Computed values

- Fe₃UB₂ (P6/mmm), +3% biaxial strain in the (0001) plane: HSE06 strain-induced change in total energy 35.63 meV/atom, average in-plane stress (tensile positive) 17.51 GPa
- LaMg₂As₂ (P3̄m1), +4.5% biaxial strain in the (0001) plane: PBEsol (remark: doubtful) strain-induced change in total energy 29.13 meV/atom
- Hg₂Cd₂MgTe₅ (Imm2), +4.5% biaxial strain in the (001) plane: r²SCAN strain-induced change in total energy 15.26 meV/atom, average in-plane stress (tensile positive) 1.514 GPa
- GeSi₁₃ (Cm), +1.6% uniaxial strain along [010], other dimensions held: Tersoff (force field) strain-induced change in total energy 2.793 meV/atom, applied uniaxial stress (σ > 0 for tension) 2.756 GPa
- GaSc₅N₆ (C2/m), +3% biaxial strain in the (001) plane: PET-MAD-S 1.6 (machine-learned potential) strain-induced change in total energy 27.44 meV/atom, average in-plane stress (tensile positive) 12.66 GPa
- Lu₆O₃N₂ (C2/m), -0.75% biaxial strain in the (100) plane: PET-MAD-S 1.6 (machine-learned potential) strain-induced change in total energy 1.506 meV/atom, average in-plane stress (tensile positive) -2.265 GPa
- RbAuF6 (R-3), +1% biaxial strain in the (0001) plane, other dimensions held: PBEsol strain-induced change in total energy -0.386 meV/atom, average in-plane stress (tensile positive) 0.331 GPa
- In3AlNAs3 (P3m1), +2.4% biaxial strain in the (0001) plane, other dimensions held: r2SCAN+SOC strain-induced change in total energy 13.15 meV/atom, average in-plane stress (tensile positive) 3.531 GPa
- AlIn₅P₅Sb (P3m1), +2% uniaxial strain along [1-100]: PET-OMat-S (machine-learned potential) strain-induced change in total energy 2.410 meV/atom, applied uniaxial stress (σ > 0 for tension) 1.431 GPa
- GaPd₆Ba₂As (R3̄m), -1.5% uniaxial strain along [0001], other dimensions held: r²SCAN strain-induced change in total energy 1.800 meV/atom, applied uniaxial stress (σ > 0 for tension) -1.738 GPa
- Ni₁₄PtFe (Amm2), -2.25% biaxial strain in the (100) plane, other dimensions held: MACE-MPA-0 (machine-learned potential) strain-induced change in total energy 20.46 meV/atom, average in-plane stress (tensile positive) -13.80 GPa
- InSiS₃ (P3̄1m), +3% uniaxial strain along [1-100]: MACE-MPA-0+D3(BJ) (machine-learned potential) strain-induced change in total energy 5.467 meV/atom, applied uniaxial stress (σ > 0 for tension) 2.626 GPa
- B2 MnPd (Pm-3m), -3% biaxial strain in the (111) plane, other dimensions held: SevenNet-l3i5 (machine-learned potential) (remark: not the ground state) strain-induced change in total energy 29.12 meV/atom, average in-plane stress (tensile positive) -11.06 GPa
- PbSi6CGe6 (Cm), -0.5% biaxial strain in the (001) plane: r²SCAN strain-induced change in total energy 0.643 meV/atom, average in-plane stress (tensile positive) -0.953 GPa
- antifluorite Mg₂Ge (Fm3̄m), -1% biaxial strain in the (111) plane: SevenNet-l3i5+D3(BJ) (machine-learned potential) strain-induced change in total energy 1.281 meV/atom, average in-plane stress (tensile positive) -0.993 GPa
- NbTaI₆Br₂ (C2), -1.5% uniaxial strain along [010]: r2SCAN+D3(BJ) strain-induced change in total energy 1.754 meV/atom, applied uniaxial stress (σ > 0 for tension) -1.101 GPa
- Pb₃Ge₂Sn (I4̄m2), -0.75% biaxial strain in the (001) plane: PET-MAD-S 1.6 (machine-learned potential) strain-induced change in total energy 0.682 meV/atom, average in-plane stress (tensile positive) -0.428 GPa
- LuZnPO (R-3m), +2.4% uniaxial strain along [0001]: PBEsol strain-induced change in total energy 4.665 meV/atom, applied uniaxial stress (σ > 0 for tension) 4.083 GPa
- Ni₂FeCa₄C₅ (C2/m), +1.5% biaxial strain in the (001) plane: MACE-MPA-0 (machine-learned potential) (remark: not the ground state) strain-induced change in total energy 1.796 meV/atom, average in-plane stress (tensile positive) 1.182 GPa
- stannite Cu2HgSiTe4 (I-42m), +1% uniaxial strain along [100]: PBEsol strain-induced change in total energy 0.341 meV/atom, applied uniaxial stress (σ > 0 for tension) 0.415 GPa
- B3 BeTe, +2.25% shear strain between [110] and [001]: MACE-MPA-0 (machine-learned potential) strain-induced change in total energy 1.882 meV/atom, shear stress τ 1.156 GPa
- Zr₃HfN₄ (C2/m), +1.5% uniaxial strain along [100]: SevenNet-l3i5 (machine-learned potential) strain-induced change in total energy 2.146 meV/atom, applied uniaxial stress (σ > 0 for tension) 3.792 GPa
- C16H10ZnN4S4 (C2), +1% biaxial strain in the (010) plane: MACE-MPA-0+D3(BJ) (machine-learned potential) strain-induced change in total energy 0.132 meV/atom, average in-plane stress (tensile positive) 0.177 GPa
- CuAu-ordered Ga₂PAs (P4̄m2), +2% biaxial strain in the (001) plane: GFN1-xTB (tight binding) strain-induced change in total energy 5.244 meV/atom, average in-plane stress (tensile positive) 1.774 GPa
- SnZnP₁₄ (Pnma), -3% uniaxial strain along [010]: PET-MAD-S 1.6 (machine-learned potential) strain-induced change in total energy 10.36 meV/atom, applied uniaxial stress (σ > 0 for tension) -5.184 GPa
- N₂O (Pnma), +2.25% shear strain between [001] and [100]: rev-vdW-DF2 strain-induced change in total energy 0.103 meV/atom, shear stress τ 0.091 GPa
- S (P3₂21), +0.5% uniaxial strain along [0001]: rev-vdW-DF2 (remark: doubtful: it relaxed to a cell whose proportions differ from the given one's by over 8%) strain-induced change in total energy 0.226 meV/atom, applied uniaxial stress (σ > 0 for tension) 0.612 GPa
- Ga₄Nb₃Ti (Pmm2), +1% biaxial strain in the (001) plane: PET-MAD-S 1.6 (machine-learned potential) strain-induced change in total energy 2.741 meV/atom, average in-plane stress (tensile positive) 2.692 GPa
- In₇Te₁₀ (R32), +1.5% biaxial strain in the (0001) plane: PBEsol strain-induced change in total energy 1.470 meV/atom, average in-plane stress (tensile positive) 0.428 GPa
- 3R-MoS₂, +2.25% shear strain between [11-20] and [0001]: LDA strain-induced change in total energy 0.666 meV/atom, shear stress τ 0.578 GPa
- NiFe₇ (Pmmm), +2% biaxial strain in the (100) plane, other dimensions held: PET-OMat-S (machine-learned potential) strain-induced change in total energy 8.885 meV/atom, average in-plane stress (tensile positive) 6.106 GPa
- InAl₂As₃ (Cmc2₁), +1.5% uniaxial strain along [001], other dimensions held: MACE-MPA-0 (machine-learned potential) strain-induced change in total energy 2.311 meV/atom, applied uniaxial stress (σ > 0 for tension) 1.931 GPa